Computed values

Zr2W2C3 (zirconium tungsten carbide) (R3m), biaxial ε_∥ = -0.5%, (0001) plane by DFT-LDA => density of states N(E) averaged over approximately E_F ± 0.2 eV 0.433 states/eV per atom
In2SeS, atomically thin sheet by r2SCAN meta-GGA => unit-cell parameter a 3.957 Å, average nearest-neighbor distance 2.590 Å, z_max − z_min of the atomic positions 5.232 Å, shortest center-to-vertex distance in the S coordination polyhedron 2.547 Å, longest S–neighbour distance in the first coordination sphere 2.547 Å
MnCoV4O8 (manganese cobalt vanadium oxide) (I-4) by r2SCAN meta-GGA => max. atomic spin moment m_s 4.410 Bohr magnetons
Ti2N2O (Cmc21), +2% uniaxial strain along [100], other dimensions held by GGA-PBE (remark: doubtful: the k-points may have missed a band edge, or a crossing of bands) => conduction-band effective mass 1.03 m_e